Simulation summary

CaO9Pb2Zr3 (P4mm) was studied in PBEsol, where its theoretical density equals 6.755 g/cm³, its ⟨dNN⟩ equals 2.120 Å, its unit-cell parameter a equals 4.092 Å, its length of lattice vector c equals 12.80 Å and its average nearest-neighbor distance at the 5-coordinate Zr site equals 2.055 Å.